First-principles data

According to HSE06-D3//r²SCAN+rVV10, ZrCl4 on the bare surface of amorphous HfO2 (coverage 0.84 per nm², reacted: split into ZrCl3 (on Hf and O) and Cl (on Hf), 1 Zr-Cl bond opened) (remark: not checked against measurements; one small patch, and a learned potential made the glass; other products may be lower) has an adsorption energy of the reacted state relative to the gas-phase molecule (negative if exothermic) of -4.28 eV.